Calculated properties

crystal, case, functional, remark, core-electron binding energy shift ΔCEBE of In 3d from the In mean in the defect-free film [eV]
amorphous InGaZnO4 of low density (4.75 g/cm³), "In atom (neighbours O at 2.04, 2.09, 2.09 and 2.52 Å; H at 1.75 Å; nearest metal Zn at 3.05 Å; 1.75 Å from the defect) at an O vacancy holding two H (charge 0; as two H on metals; the missing O was bonded to 1 In, 1 Ga and 1 Zn; nearest metals Ga at 2.0 Å, Zn at 2.2 Å, In at 2.2 Å, Ga at 3.0 Å and Zn at 3.7 Å)", r2SCAN ΔSCF, not checked against measurements; a learned potential made the glass, 0.08